DFT results

## Na2CuAs (Cmcm)
r²SCAN results
electronic permittivity by r2SCAN: 9.29